First-principles data

Crystal, Symmetry, Case, Theory, Remark, Electron affinity [eV], observed
ordered Sc0.6In0.4N(010) surface, #71, 4.6-Å-thick slab, RPBE, -, 2.74, -
HgZn4Se3Te2(11-20) surface, #160, 6.2-Å-thick slab, DFT-PBEsol, -, 3.86, -
chalcopyrite AgGaSe2(110) surface, #122, 6.3-Å-thick slab, PBEsol+D3, -, 4.17, -
Li3AlGa2S3Se3, Cm, "(010) surface, 11.0 Å film", DFT-PBEsol, -, 3.78, -
Si-XII(11-20) surface, -, "film thickness: 11.7 Å, termination: H", DFT (LDA), -, 4.00, -
SiO2(110) surface, #82, 18.8-Å-thick slab, DFT (LDA), -, 4.72, SiO2 (amorphous): electron affinity = 0.9 eV (298 K)
vacancy-ordered double perovskite Cs2SnCl6(110) surface, -, 7.3-Å-thick slab, DFT-r2SCAN, -, 4.01, -
HgGeSe2(100) surface, #31, 7.8-Å-thick slab, DFT-HSE06, -, 4.97, -
TlSe(101) surface, #140, 5.2-Å-thick slab, DFT (LDA), "doubtful: the cells may differ in a second way, such as a distortion that only some of them made, so their differences needn't come from the stated change", 4.26, -
Sb2SSeTe, #160, "sheet, 1-layer", DFT (LDA), doubtful, 4.66, -
ordered HfS0.5Se1.5, #12, "sheet, 2-layer", PBE+D3(BJ), -, 5.08, -
ordered GaAs0.5P0.5(010) surface, #8, 17.6-Å-thick slab, DFT-PBEsol, -, 3.92, -
In2GaAlAs4(010) surface, #8, 8.4-Å-thick slab, LAK, -, 3.77, -
Bi2S3, #166, "sheet, 2-layer", DFT (LDA), -, 5.64, -
wurtzite InN(10-10) surface, #186, 15.3-Å-thick slab, DFT-r2SCAN, -, 4.94, InN (P63mc): electron affinity = 5.7 eV
ordered Cd0.5Zn0.5Te(11-20) surface, #160, 6.8-Å-thick slab, HSE06@PBE, -, 3.49, -